When thermal atomic layer deposition of iridium on the Ir(211) surface with [Ir(C₂H₄)₂(acac)] followed by O₃ and then H₂ (doses: 10 Pa for 2 s then 100 Pa for 10 s then 100 Pa for 10 s, with 5 s purges, acac: acetylacetonate) is calculated with a mean-field microkinetic model on rev-vdW-DF2 (worse than guessing on published processes) (remark: this model missed its lab check; every site acts as a step edge in the model; the model has no sink for the precursor's carbon, so any that stays limits growth; no sign that the precursor is stable; the precursor may go on decomposing, so the real window may end far lower; the film may be impure; near this end, the outcome rests on a by-product's vapour pressure, which is very unsure; near this end, etching may be this functional's error), the maximum ALD window temperature in a 50–400 °C scan is 375 °C. When the reaction O-H* + O-TiI3* → (O)2TiI2* + HI (later ligand exchange; following O-H* + TiI4 → O-TiI3* + HI; the grafted Ti is bonded to one O and one OH of the surface) on hydroxylated anatase TiO₂(001) (4.7 terminal OH nm⁻²) (1.28 nm² cell) is calculated with RPBE//r2SCAN+rVV10 (remark: not checked against measurements), the net reaction energy to the desorbed, separated products is -0.28 eV, the reaction energy to the adsorbed products, before desorption is -0.14 eV and the product desorption energy is -0.14 eV. When the stepwise complex formation reaction [Mn(H₂O)₆]²⁺ + I⁻ ⇌ [MnI(H₂O)₅]⁺ + H₂O in aqueous medium is calculated with LC-ωPBE-D3(BJ)/SMD//B3LYP-D4 with no outer waters (remark: the same calculation in ωB97M-V/SMD missed its lab check; the method's mean absolute error on like measurements is 10.4 log units), the log stability constant (log₁₀ K) at 25 °C is 4.6. When the reaction O-H* + O-Co(C5H5)* → (O)2Co* + CpH (later ligand exchange; following O-H* + CoCp2 → O-Co(C5H5)* + CpH; the grafted Co is bonded to one O and two OH of the surface) on hydroxylated α-Al₂O₃(0001) surface (15.3 bridging OH nm⁻²) (1.37 nm² cell) is calculated with ωB97M-V//r2SCAN+rVV10 (remark: not checked against measurements; its electronic state is in doubt; the initial surface has a lower form; the reference surface isn't in its lowest form; the surface rearranged as it relaxed), the reaction energy to separated products at the most favourable site found is 1.36 eV. We ran r2SCAN+rVV10 on In_1 on Pt(100) (remark: this method missed its lab check on metal adatoms) and found that its energy of adsorption from the free atom (negative for stable adsorption) is -4.857 eV. We ran r²SCAN on a free-standing 2.03 nm diameter [110] nanowire of Al3Sc [Pm-3m] (110 atoms per repeat, as Al82Sc28) (remark: not checked against measurements) and found that its per-atom excess energy E_exc vs. bulk (0 K, extra atoms vs. Sc metal) is 0.313 eV atom⁻¹ and its surface energy per nominal area at 0 K (excess atoms referenced to Sc metal) is 1.49 J m-2. We ran optB88-vdW//rev-vdW-DF2 on adsorbed Zr(C₂H₅)Br₃ on the Al-terminated ZrAl₃(110) slab in the D0₂₃ structure (remark: the same calculation in rev-vdW-DF2 missed its lab check) and found that its ΔE_f [Zr(s), HBr(g), CH₄(g), H₂(g) reference] is -5.47 eV. We ran r2SCAN+rVV10 on restructured a-SiO₂ terminated by free OH after adsorption of 1.4 HF molecules per nm² (1.45 nm² cell) (remark: a rebuilt layer, which a real surface needn't reach; one patch of a glass that a learned potential made) and found that its ⟨q_Bader⟩, added H, CN_O = 1 is 0.62 e and its mean H-O bond distance for added H coordinated to 1 O is 0.964 Å. We ran HSE on Cr_Hf in ordered Hf₀.₅Zr₀.₅O₂ [Pc] (net spin 1 μB at charge +1 and 2 μB at charge 0) (remark: from an extrapolated curve; such barriers missed their lab check, and real ones can be far lower) and found that its classical electron capture barrier at charge +1 from the configuration coordinate diagram is 2.24 eV. We ran HSE06 on r2SCAN geometries on a Ga atom (bonded to 4 O; 2.45 Å from the defect) at interstitial H (charge +1; as a hydroxyl; nearest metals Ga at 2.5 Å, In at 2.5 Å, In at 2.6 Å, In at 2.6 Å and In at 3.1 Å) in amorphous indium gallium oxide with an atomic In:Ga ratio of 3:1 (remark: such values missed their lab check; a learned potential made the glass) and found that its C_Q (e²qQ/h) of ⁷¹Ga is 22.8 MHz. When W₁ on bare wurtzite ZnO(101̄0) is calculated with r2SCAN+rVV10 (remark: this method missed its lab check on metal adatoms; a lower site may have been missed; the adatom is metastable, as it's lower once it enters or rearranges the surface; may depend on the cell and k-mesh), the energy of adsorption from the free atom (negative for stable adsorption) is -3.218 eV. When a C atom (in C6H12NSi2; bonded to H and Si, and to 3 Ti of the surface; one of 3 alike) of reacted SiMe3(NHSiMe3) (split into C6H12NSi2 (on Ti) and 7 × H (on Ti)) on bare Ti(0001) (coverage 0.84 per nm²) is calculated with PBEsol ΔSCF on r2SCAN+rVV10 geometries (remark: not checked against measurements; other products may be lower), the core-level C 1s binding-energy shift (relative to C bonded to 3 H and Si in gaseous SiMe3(NHSiMe3), after adding the adsorbate-free surface's work function) is -2.58 eV.